Simulation summary

Calculations on In-site-doped In$_2$O$_3$ (Ia-3) with [Bi]/([Bi] + [In]) = 3.12% (9.5×10²⁰ cm⁻³) (neutral dopant in a periodic supercell, site coordinated by 6 O, undoped r2SCAN lattice parameters, site symmetry -3, without SOC) with DFT-r2SCAN (remark: not checked against measurements) yield a computed E$_g$ (undoped host) of 1.647 eV.
Calculations on Si-doped AlP (F-43m, 3.8×10²⁰ cm⁻³, 1.56% of P sites substituted) (periodic dopant array, charge state q = 0, cell fixed to the undoped r2SCAN lattice, local symmetry -43m, no SOC) with DFT-r2SCAN (remark: not checked against measurements) yield a computed E$_g$ (undoped host) of 1.933 eV.
With LAK on r2SCAN geometries, we obtain for InGaZnO4 (R3m) with Y on 11.1% of the Ga sites (1.4×10²¹ cm⁻³) (crystal with Ga and Zn in separate layers, periodic array of neutral dopants, at the undoped r2SCAN lattice, no spin-orbit coupling) (remark: not checked against measurements) a computed E$_g$ (undoped host) of 1.981 eV and a computed doped-supercell band gap (filled to empty bands, sampled k-points) of 2.094 eV.
Calculations on ZnTe (F-43m) with P on 1.56% of the Te sites (2.8×10²⁰ cm⁻³) (periodic array of neutral dopants, at the undoped r2SCAN+rVV10 lattice, no spin-orbit coupling) with DFT-r2SCAN (remark: not checked against measurements) yield a computed E$_g$ (undoped host) of 1.861 eV.
Calculations on SiGe (F-43m) with Se on 1.56% of the Ge sites (3.7×10²⁰ cm⁻³) (ordered alloy, periodic array of neutral dopants, at the undoped r2SCAN lattice, no spin-orbit coupling) with HSE06 on r2SCAN geometries (remark: not checked against measurements) yield a computed E$_g$ (undoped host) of 1.092 eV.
Calculations on bulk BP (F-43m) in which Si substitutes for 6.25% of the B (N_Si = 2.7×10²¹ cm⁻³) (periodic charge-neutral doping, pristine r2SCAN lattice constants, SOC not included) with DFT-r2SCAN (remark: not checked against measurements) yield a computed E$_g$ (undoped host) of 1.411 eV.
Calculations on GaSb (F-43m) with Zn on 1.56% of the Ga sites (2.7×10²⁰ cm⁻³) (periodic array of neutral dopants, at the undoped r2SCAN+rVV10 lattice, no spin-orbit coupling) with DFT-r2SCAN (remark: not checked against measurements) yield a computed E$_g$ (undoped host) of 0.506 eV.
With HSE06 on r2SCAN geometries, we obtain for Se-doped AlSb (F-43m, 5.4×10²⁰ cm⁻³, 3.12% of Sb sites substituted) (periodically arranged neutral impurities, cell dimensions from r2SCAN+rVV10 for the undoped crystal, no spin-orbit interaction) (remark: not checked against measurements) a computed E$_g$ (undoped host) of 1.739 eV.
With HSE06 on r2SCAN geometries, we obtain for Zn$_2$SnO$_4$ (P$_{4122}$) with 25% W substitution for Sn (3.1×10²¹ cm⁻³) (periodic charge-neutral doping, pristine r2SCAN lattice constants, SOC not included) (remark: not checked against measurements) a computed E$_g$ (undoped host) of 3.228 eV.
Calculations on In-site-doped In$_2$O$_3$ (Ia-3) with [Pb]/([Pb] + [In]) = 3.12% (9.5×10²⁰ cm⁻³) (neutral dopant in a periodic supercell, site coordinated by 6 O, undoped r2SCAN lattice parameters, site symmetry 2, without SOC) with HSE06 on r2SCAN geometries (remark: not checked against measurements) yield a computed E$_g$ (undoped host) of 2.587 eV.
Calculations on GaN (P63mc) with Sb on 1.39% of the N sites (6.1×10²⁰ cm⁻³) (periodic array of neutral dopants, at the undoped r2SCAN lattice, no spin-orbit coupling) with TASK on r2SCAN geometries (remark: not checked against measurements) yield a computed E$_g$ (undoped host) of 2.982 eV.
With LAK on r2SCAN geometries, we obtain for Ga-doped InAs (F-43m, 5.6×10²⁰ cm⁻³, 3.12% of In sites substituted) (periodically arranged neutral impurities, cell dimensions from r2SCAN+rVV10 for the undoped crystal, no spin-orbit interaction) (remark: not checked against measurements) a computed E$_g$ (undoped host) of 0.593 eV and a computed doped-supercell band gap (filled to empty bands, sampled k-points) of 0.562 eV.
With HSE06 on r2SCAN geometries, we obtain for Sn-doped AlAs (F-43m, 6.8×10²⁰ cm⁻³, 3.12% of Al sites substituted) (periodic charge-neutral doping, pristine r2SCAN lattice constants, SOC not included) (remark: not checked against measurements) a computed E$_g$ (undoped host) of 2.086 eV.
With LAK on r2SCAN geometries, we obtain for cubic SrTiO3 (Pm-3m) with Ge on 12.5% of the Ti sites (2.1×10²¹ cm⁻³) (periodic array of neutral dopants, at the undoped r2SCAN lattice, no spin-orbit coupling) (remark: not checked against measurements) a computed E$_g$ (undoped host) of 2.488 eV and a computed doped-supercell band gap (filled to empty bands, sampled k-points) of 2.517 eV.
With HSE06 on r2SCAN geometries, we obtain for heavily carbon-doped InAlP$_2$ (P-4m2) with 12.5% indium-site substitution (1.4×10²¹ cm⁻³) (ordered alloy, periodic neutral dopants, undoped r2SCAN lattice, site symmetry m, no SOC) (remark: not checked against measurements) a computed E$_g$ (undoped host) of 2.265 eV.
With LAK on r2SCAN+rVV10 geometries, we obtain for P-3m1 HfS$_2$ doped with 3.1×10^20 cm^-3 V on Hf sites (2.08% substitution) (bulk layered structure, periodically repeated neutral impurities, r2SCAN+rVV10 lattice of the pure host, spin-orbit coupling not included) (remark: not checked against measurements) a computed E$_g$ (undoped host) of 1.620 eV.
Calculations on 2H-MoSe2 (P63/mmc) with I on 2.08% of the Se sites (6.7×10²⁰ cm⁻³) (bulk layered crystal, periodic array of neutral dopants, at the undoped r2SCAN+rVV10 lattice, no spin-orbit coupling) with LAK on r2SCAN+rVV10 geometries (remark: not checked against measurements) yield a computed E$_g$ (undoped host) of 1.062 eV.
With LAK on r2SCAN geometries, we obtain for Al_Zn-doped cubic ZnS (F-43m) at 6.25% Zn-site occupancy (1.6×10^21 cm^-3) (periodic charge-neutral doping, pristine r2SCAN lattice constants, SOC not included) (remark: not checked against measurements) a computed E$_g$ (undoped host) of 3.190 eV.
With HSE06 on r2SCAN geometries, we obtain for bulk AlSb (F-43m) in which Sn substitutes for 6.25% of the Al (N_Sn = 1.1×10²¹ cm⁻³) (periodically arranged neutral impurities, cell dimensions from r2SCAN+rVV10 for the undoped crystal, no spin-orbit interaction) (remark: not checked against measurements) a computed E$_g$ (undoped host) of 1.738 eV.
With DFT-r2SCAN, we obtain for Si$_3$Ge (space group P-4m2) in which Bi replaces 1.56% of the Ge atoms (1.9×10²⁰ cm⁻³) (neutral dopants arranged periodically in an ordered alloy, fixed undoped r2SCAN cell, without spin-orbit interaction) (remark: not checked against measurements) a computed E$_g$ (undoped host) of 0.553 eV.